r2SCAN gives a (101) slab of InY$_2$ (Pnma, #62) a workfunction of 3.40 eV.

r2SCAN+rVV10 gives WTaAgO$_6$ (Ima2, #46) a shear modulus μ of 53 GPa and a modulus of elasticity of 138 GPa.

r2SCAN predicts that the (01-12) surface of Ta5Ga2C3 (R-3m) (slab: large) has a meta-GGA (r2SCAN) adsorption energy for *O of -1.731 eV.

G0W0 with spin-orbit coupling gives GaCdAgTe$_3$ (Cc, #9) a computed electronic band gap of 1.06 eV.

r2SCAN predicts that Co$_3$Ba$_2$O$_8$ (R$\bar{3}$m, #166) has a bulk modulus B$_0$ of 120 GPa.

HSEsol predicts that ordered AgGa$_{0.125}$Al$_{0.875}$Te$_2$ (I$\bar{4}$, #82) has a magnetization M of 0.00 μB per atom.

r2SCAN+rVV10 predicts that a (010) slab of Na$_2$GeS$_3$ (P2$_1$/c, #14) has a surface energy per unit area of 0.31 J/m².

r2SCAN gives MgGd$_2$BaO$_5$ (P4/mbm, #127) a crystallographic density D$_x$ of 7.28 g/cc, a formation energy ΔE$_{cp}$ relative to the most competing phases of 135 meV per atom and a cohesive energy of 6.11 eV/atom.

r2SCAN predicts that a (100) slab of Co$_7$Ge (Pmm2, #25) has a surface energy per unit area of 1.90 J/m².

r2SCANh predicts that AgSbTe (C2/m, #12) has a ΔH$_f$ of -0.07 eV/atom.

r2SCAN predicts that GaZr$_3$C$_4$ (Pm$\bar{3}$m, #221) has a volume of 12.7 Å³ per atom.

r2SCAN, of the electrons alone, at long wavelengths predicts that pyrophyllite dehydroxylate (Al$_2$Si$_4$O$_{11}$) has a refraction index of 1.539 and an optical birefringence of 0.027.

r2SCAN+rVV10 gives a (210) slab of RuMgSb (F$\bar{4}$3m, #216) a workfunction of 3.90 eV.

PBEsol predicts that RhPdPb4 (I422) has a shear modulus μ of 29 GPa and a modulus of elasticity of 78 GPa.

r2SCAN gives Ag$_2$Sr$_3$ (P4/mbm, #127) a crystallographic density D$_x$ of 4.58 g/cc, a formation energy ΔE$_{cp}$ relative to the most competing phases of 9 meV per atom, a cohesive energy of 2.45 eV/atom and a density of states at the Fermi energy of 0.78 per eV per atom.

r2SCAN gives ZnCu$_2$GeTe$_3$S (P1, #1) a bulk modulus B$_0$ of 59 GPa.